Calculated properties

According to GGA-PBE, ordered LaAl0.5Ga0.5O3 in R-3, #148 has a mixing enthalpy with respect to R-3c LaGaO3 and R-3c LaAlO3 of 4.085 meV per atom.